| crystal | space group | system | theory | remark | surface energy [J/m2] | measured |
|---|---|---|---|---|---|---|
| (10-10)-oriented ZrTi5 surface | P-62m | 4.4 Å thick film | DFT (PBEsol) | - | 2.10 | - |
| (110)-oriented In2AlAs3 surface | C222_1 | 5.6 Å thick film | DFT (PBEsol) | - | 0.71 | - |
| lead dioxide (PbO2) | Pnma | (100) surface, 8.1 Å thick film | PBEsol+D3(BJ) | doubtful: it includes the strain energy of another functional's geometry | 0.93 | - |
| Sr5CaO6 | C2/m | (010) surface, 5.4 Å film | r2SCAN+D3(BJ) | - | 1.58 | - |
| (100)-oriented Al5P2AsSb2 surface | Imm2 | 8.2 Å thick film | DFT (r2SCAN) | - | 0.75 | - |
| gold (Au) | C2/m | (100) surface, 8.9 Å thick film | DFT (LDA) | - | 1.62 | Au (fcc, Fm-3m): mean surface energy = 1.4 J/m² |
| (010)-oriented Mg3WO6 surface | P2_1/c | 10.6 Å thick film | N12-SX | doubtful: it includes the strain energy of another functional's geometry | 1.22 | - |
| NaGeSb | P63mc | (10-10) surface, 7.0 Å film | DFT (r2SCAN) | doubtful: it includes the strain energy of another functional's geometry | 0.64 | - |
| (101)-oriented rutile tin dioxide surface | P4_2/mnm | 10.7 Å thick film | SevenNet-l3i5 (machine-learned potential) | - | 1.40 | - |
| (100)-oriented SrCuGaSi2 surface | I-4m2 | 4.3 Å thick film | DFT (PBEsol) | - | 0.95 | - |
| (100)-oriented CoPt8 surface | I4/mmm | 16.5 Å thick film | hybrid DFT (HSE06) | doubtful: it includes the strain energy of another functional's geometry | 2.23 | - |
| (010)-oriented GeSiO4 surface | Cmmm | 6.1 Å thick film | DFT (r2SCAN) | - | 1.00 | - |